TaNb2Co3 [No. 123] | r2SCAN | density of states within about 0.4 eV of the Fermi energy: 0.467 states/eV per atom | DOS spin polarization near E_F: 39.61 % | largest single-site spin moment (m_max): 1.710 μB
InGa3AlP2As3 [No. 8] | GFN1-xTB (tight binding) | VRH shear modulus G: 30.78 GPa | Young's modulus (Voigt–Reuss–Hill average): 79.71 GPa | maximum zone-centre vibrational frequency of the computational cell: 392.2 cm⁻¹ | Poisson's ratio (Voigt–Reuss–Hill average): 0.295 | hardness (Vickers, empirical estimate): 4.648 GPa | polycrystalline longitudinal sound velocity: 4.816 km/s
SnGe2S3Se3 [No. 157] | HSEsol | theoretical bandgap: 0.8 eV
Si5C(100) surface [No. 44], 3.5 Å film | PET-OMat-S (machine-learned potential) | specific surface energy: 1.0 J/m²
Cd2SSe [Cm] | PBEsol0 | theoretical bandgap: 1.9 eV
cadmium metastannate (CdSnO3), (0001) film, about 15 Å thick (on the ordered crystal's own axes), with Sr for the outermost Cd | HSE06@PBE | VBM depth below vacuum: 4.4 eV
Mo2S3Se, P substituting for S (site 2 of 3) in a sheet, 16.7% P | revTPSS | theoretical width of the largest electronic gap close to E_F: 1.499 eV | theoretical highest occupied to lowest unoccupied eigenvalue gap: 0.000 eV
InAlPAs [No. 160], neutral point defect As_In, 28-atom cell | PBE | mean radial shift ⟨Δr⟩ of the defect's first neighbours (negative if inward): 0.005 angstrom | max. displacement of host atoms: 0.187 angstrom
Ba4Sr, (100) film, about 11 Å thick ({210} on the underlying cubic axes) | MS2 | theoretical bandgap: 0.0 eV
Li2SbNbO6(11-20) surface [No. 148], 5.1 Å film | PBEsol | VBM depth below vacuum: 6.7 eV
CoCuO4(100) surface [No. 65], 12.1 Å film | PBEsol | specific surface energy: 0.9 J/m²
GeSiO4(001) surface [No. 4], 7.0 Å film | PBEsol+D3 (remark: doubtful: it includes the strain energy of another functional's geometry) | specific surface energy: 1.7 J/m²